Compound & Symmetry & System & Theory & N(E) within ~0.2 eV of E$_{F}$ [states/eV per atom] & Strain energy [meV/atom] & Average in-plane stress (σ$_{xx}$ + σ$_{yy}$)/2 (tensile > 0) [GPa] \\
\hline
RuCoNiAl3 & P4mm & -1% biaxial strain in the (001) plane & HSE12 & 0.171 & 3.072 & -4.293 \\